According to r²SCAN, Be2VBO6 [C2] has a rigidity modulus of 82 GPa and a Young modulus of 205 GPa.
At the PBEsol, with the gap widened to HSE06's level, zinc-blende BAs (carriers: electrons) shows an electronic part of the relative permittivity after widening the bandgap to that of HSE06 of 8.8 and an ε_static (Eg widened to the HSE06 value) of 8.9.
At the r2SCAN+rVV10 level, Tl₃PbZrSe₄I [P4₁] shows a ρ_calc of 7.32 g cm⁻³, a formation energy with respect to competing phases of 52 meV/atom and a crystal binding energy relative to isolated atoms of 3.71 eV per atom.
According to a learned potential, on a structure that the potential relaxed and DFT didn't, Rb2NiO3 [Cmcm] has an equilibrium volume V0 from ML force field relaxation only (no DFT relaxation) of 16.11 Å^3/atom, an E_f (MLIP energy and geometry, not DFT-relaxed) of -1.208 eV per atom and a machine-learned force field energy above the hull of competing phases (MLFF-optimised geometry, not optimised by DFT) of 77 meV/atom.
According to r²SCAN, the (010) face of Tc₈RhGe [Amm2] has an electron work function of 4.66 eV.
At the r²SCAN level, Ag₃Sn [Fm3̄m] shows a r.m.s. velocity on the Fermi surface of 12.16 10⁵ m/s, an a-axis plasma frequency of 6.71 eV, an ωp,b of 6.71 eV and a ħω_p,c of 6.71 eV.
At the r²SCAN level, Mg2Zr4Pt4Sn5 [R3m] shows a formation enthalpy of -0.89 eV per atom.
At the r2SCAN+U level, NiPt3O4 [Fmmm] shows a rigidity modulus of 49 GPa and a Young modulus of 135 GPa.
At the G₀W₀@r2SCAN level, ScGe₃ [Cmcm] (start: r²SCAN) shows a G0W0 electron lifetime at 2 eV of 17.2 fs, a mean free path for inelastic scattering of 2 eV electrons at the G0W0 level of 7.6 nm, a G0W0 hole lifetime at 2 eV of 9.3 fs, an inelastic mean free path (IMFP) of 2 eV holes from G₀W₀ of 6.5 nm and a mean free path for inelastic scattering of 5 eV electrons at the G0W0 level of 1.2 nm.
At the r²SCAN level, Mg₂Si₅N₈ [Cc] shows an incompressibility of 165 GPa.
At the r²SCAN level, YTcRu [Cmcm] shows a net spin moment of 0.00 Bohr magnetons per atom.
According to r²SCAN, the (110) face of Ba₂Si₃Te₂O₁₂ [Fdd2] (remark: may be polar) has a surface formation energy of 0.90 J m-2.
At the G₀W₀@r2SCAN level, ordered Hg₀.₂₅Cd₀.₇₅Se [P4̄3m] (start: r²SCAN) shows a G0W0-corrected r2SCAN minimum direct band gap of 1.13 eV and a G₀W₀/r²SCAN gap difference Eg(direct) − Eg(fundamental) of 0.00 eV.
At the r²SCAN level, Y₃ScO₆ [Ia3̄] shows a ρ_calc of 4.79 g cm⁻³, a formation energy with respect to competing phases of 29 meV/atom and a crystal binding energy relative to isolated atoms of 7.19 eV per atom.
According to r2SCAN+U, DyCu₄In₃O₈ [R3̄m] has an incompressibility of 134 GPa.
At the r²SCAN level, Ti₃S₄ [P6₃/m] shows a formation enthalpy of -1.66 eV per atom.